Simulation summary

PBE0-D3(BJ) gives gaseous AlH(CH3)I a molecular dipole of 1.80 D, a HOMO level of -7.50 eV, a computed HOMO-LUMO gap (E_LUMO − E_HOMO) of 6.04 eV, a zero-point energy (ZPE) of 112.6 kJ mol⁻¹ and a molar entropy in the standard state at 298 K of 335 J/(mol K).
HSE06 on r2SCAN geometries predicts that an O atom (bonded to 2 In and 2 Zn; 3.36 Å from the defect) at interstitial H (charge -1; as H on metal; nearest metals Zn at 1.8 Å, In at 1.8 Å, Ga at 2.3 Å, Zn at 2.6 Å and In at 3.5 Å) in In-Ga-Zn oxide (amorphous, 3:1:2 metal atomic ratio) (remark: such values missed their lab check; a learned potential made the glass; usually not the lowest form at this charge) has a ¹⁷O NMR quadrupolar coupling parameter C_Q of -2.36 MHz.
DFT (r2SCAN) predicts that interstitial Fe in B4C (space group Cm) has a minimum Fe–B interatomic distance in charge state +1 of 2.01 Å, a minimum Fe–B interatomic distance in charge state 0 of 1.94 Å, a minimum Fe–B interatomic distance in charge state -1 of 1.91 Å and a minimum Fe–B interatomic distance in charge state -2 of 1.94 Å.
r2SCAN+rVV10 gives layered hexagonal (held flat) AlN with Lu on 16.7% of the cation sites (stress-free, one quasi-random Al40Lu8N48 cell) a cell volume divided by the number of cation sites of 21.36 Å3 and a lattice constant ratio (c/a) of 1.273.